Computed values

## hafnium rhodium arsenide (HfRhAs) [P6̄2m], (101̄0) facet, 5.7 Å film
HSE06 results
density of states within about 0.2 eV of the Fermi level: 0.569 states/eV per atom

## Hf2CoGe2 [P4/mbm]
r2SCAN+rVV10 results
density of states within about 0.2 eV of the Fermi level: 0.467 states/eV per atom

## V-Sn compound VSn₂ [P6₄22], (0001) facet, 7.3 Å film
HSEsol results
density of states within about 0.2 eV of the Fermi level: 0.394 states/eV per atom
spin polarisation near the Fermi level: -39.33 %
largest spin moment on one atom: 2.728 μB

## Hf-Nb-Mo compound HfNb₆Mo₂, slab model of the (001) surface, about 9 Å thick (on the ordered crystal's own axes)
HSE06 results
density of states within about 0.2 eV of the Fermi level: 0.673 states/eV per atom